Calculated properties

| crystal | space group | system | functional | largest local magnetic moment (spin contribution) [μ_B] | measured |
|---|---|---|---|---|---|
| LiCrS2 | C2/m | +1.6% biaxial strain in the (001) plane, other dimensions held | r2SCAN | 2.896 | unstrained LiCrS2 (P-3m1): ordered moment 2.26 μB (for Cr, powder neutron diffraction) |